1. Ga4PAsSb2 (Pmm2): r²SCAN formation energy per atom -0.31 eV per atom
2. InGa<sub>3</sub>SbAs<sub>3</sub> (Amm2): r²SCAN formation energy per atom -0.37 eV per atom
3. Al5As2Sb3 (Imm2): GAM formation energy per atom 0.31 eV per atom
4. Li2ZnIn2Se4S (Cm): GGA-PBEsol formation energy per atom -0.82 eV per atom